First-principles data

r2SCAN+U gives triclinic NiFe<sub>4</sub>Ti<sub>3</sub>O<sub>12</sub> (space group P1, triclinic) (remark: the magnetic order is undecided) a magnetic moment per atom of 0.80 μ_B/atom. r2SCAN meta-GGA predicts that TlNiCl3 (space group P63/mmc) has a formation energy of -1.13 eV per atom.